First-principles data

With ωB97M-V/SMD//B3LYP-D4, we obtain for aqueous-phase rupture of the Si–O linkage by the HF2⁻ ion in aluminum silicate modeled as the cluster Si(OH)3-OAl(OH)2(H2O) (3 additional explicit water molecules, 1 M etchant, associative mechanism) (remark: this method missed its lab check; the metal has fewer neighbors than in many solids, so may react far more easily than its film; the metal may hold too few waters; forms with a further bridge, which can be much lower, were left out) a gas-phase ΔEel part of the activation Gibbs energy at 25 °C of 88.5 kJ/mol, a ΔΔG‡_solv (continuum model, 25 °C) of -28.3 kJ/mol, a ZPE contribution to ΔG‡ at 25 °C of -10.6 kJ/mol, a ΔH_therm contribution to ΔG‡(25 °C) of -2.7 kJ/mol and a contribution of the entropy of activation to ΔG‡ at 25 °C (−TΔS‡) of 5.8 kJ/mol.
With optB88-vdW//r²SCAN+rVV10, we obtain for the reaction O-H* + ZrCl4 → O-ZrCl3* + HCl on a-SiO2 (4.1 OH/nm²) (surface cell area 1.45 nm²) (remark: r2SCAN+rVV10 missed its lab check on barriers; one patch of a glass that a learned potential made; the slab has a lower form) a surface reaction barrier starting from the adsorbed state of 0.60 eV and a transition-state energy relative to the separated reactants of -0.68 eV.
With ωB97M-V/SMD//B3LYP-D4, we obtain for the aqueous cleavage of the Si-Si bond of SiH2(OH)-SiH2PH2 (a cluster model of phosphorus-doped silicon) by water (3 further explicit waters, in pure water, direct path with no adduct) (remark: this method missed its lab check) a gas-phase ΔEel part of the activation Gibbs energy at 25 °C of 121.7 kJ/mol, a ΔΔG‡_solv (continuum model, 25 °C) of -67.3 kJ/mol, a ZPE contribution to ΔG‡ at 25 °C of 4.4 kJ/mol, a ΔH_therm contribution to ΔG‡(25 °C) of -1.0 kJ/mol and a contribution of the entropy of activation to ΔG‡ at 25 °C (−TΔS‡) of 43.4 kJ/mol.
With optB88-vdW//rev-vdW-DF2, we obtain for the reaction Ru(acac)3(g) + 2 AlH3(N(CH3)3)(g) → Ru(s) + 2 AlH2(acac)(g) + Hacac(g) + 2 N(CH3)3(g) + 1/2 H2(g) (Hacac: acetylacetone (enol), acac: acetylacetonate) (remark: this method missed its lab check, putting depositions too far uphill) a ΔEel for the reaction of -2.96 eV, a ΔG at 200 °C with each gas at 1 bar of -4.96 eV, a ΔG at 300 °C with each gas at 1 bar of -5.35 eV and a ΔG at 400 °C with each gas at 1 bar of -5.74 eV.